DFT results

Fe2TiO5 in Cmc21, (023) surface by r2SCAN → γ$_{surf}$ 0.88 J m-2
cubic Sc$_{3}$ZnO in Pm$\bar{3}$m, (110)-oriented surface by r2SCAN → γ$_{surf}$ 1.66 J m-2
monoclinic Hg$_{2}$Cd$_{2}$ZnTe$_{5}$ in C2, (42$\bar{1}$)-oriented surface by r2SCAN+rVV10 → γ$_{surf}$ 0.34 J m-2
cubic KMgBO$_{3}$ in P2$_{1}$3, (110)-oriented surface by r2SCAN → γ$_{surf}$ 0.77 J m-2
monoclinic Hg$_{2}$SiF$_{5}$ in Cm, (13$\bar{1}$)-oriented surface by r2SCAN+rVV10 → γ$_{surf}$ 0.29 J m-2
half-Heusler MgPdSb in F$\bar{4}$3m, (110)-oriented surface by PBEsol → γ$_{surf}$ 0.99 J m-2
orthorhombic Ba$_{2}$Lu$_{2}$O$_{5}$ in Ima2, (011)-oriented surface by r2SCAN (remark: may be polar) → γ$_{surf}$ 1.10 J m-2
rhombohedral Sn$_{2}$Te$_{5}$ in R$\bar{3}$m, (0001)-oriented surface by r2SCAN → γ$_{surf}$ 0.05 J m-2
Zr6ZnO in P-1, (1-11) surface by r2SCAN → γ$_{surf}$ 1.72 J m-2
CuSiON in Pmc21, (001) surface by r2SCAN (remark: may be polar) → γ$_{surf}$ 1.87 J m-2
TlSb3S5 in P21/c, (11-1) surface by r2SCAN+rVV10 → γ$_{surf}$ 0.26 J m-2
Sc4BSe3 in R-3m, (01-18) surface by r2SCAN → γ$_{surf}$ 0.68 J m-2
tetragonal Ba$_{3}$O$_{2}$ in I4$_{1}$md, (110)-oriented surface by r2SCAN+rVV10 → γ$_{surf}$ 0.34 J m-2
Ta2CrB2 in P4/mbm, (221) surface, no spin by r2SCAN → γ$_{surf}$ 3.93 J m-2
tetragonal Ag$_{2}$CdSnTe$_{4}$ in I$\bar{4}$2m, (001)-oriented surface by r2SCAN+rVV10 → γ$_{surf}$ 0.30 J m-2
Mg5Ag in Amm2, (100) surface by r2SCAN → γ$_{surf}$ 0.68 J m-2
tetragonal KPb$_{4}$S$_{5}$ in I4/m, (310)-oriented surface by r2SCAN+rVV10 → γ$_{surf}$ 0.34 J m-2
TaMo4 in I4/mmm, (110) surface by r2SCAN → γ$_{surf}$ 3.05 J m-2
Y3Zr2N4 in C2/m, (201) surface by r2SCAN → γ$_{surf}$ 1.57 J m-2
hexagonal Mn$_{5}$Si$_{3}$, (11$\bar{2}$2)-oriented surface by r2SCAN → γ$_{surf}$ 1.74 J m-2
MgCdZn2Te4 in I-4, (102) surface by r2SCAN → γ$_{surf}$ 0.32 J m-2
rhombohedral In$_{3}$Se$_{2}$ in R$\bar{3}$m, (0001)-oriented surface by r2SCAN+rVV10 → γ$_{surf}$ 0.13 J m-2
rhombohedral Y$_{3}$MoO$_{6}$ in R$\bar{3}$, (0001)-oriented surface by r2SCAN+U (remark: may be polar) → γ$_{surf}$ 1.45 J m-2
tetragonal CuIn$_{5}$Te$_{8}$ in P$\bar{4}$, (102)-oriented surface by r2SCAN+rVV10 (remark: may be polar) → γ$_{surf}$ 0.50 J m-2